DFT results

[r2SCAN] YVO4 (I41/amd): formation energy from the elements = -3.3 eV/atom
[r²SCAN+rVV10] sodium platinum aluminum oxide (NaPt2AlO6) (C2, #5): formation energy from the elements = -1.5 eV/atom
[r2SCAN] ZnGeF6 (R-3): formation energy from the elements = -2.7 eV/atom
[r2SCAN] Cs2InBSe5 (Cc, #9): formation energy from the elements = -0.9 eV/atom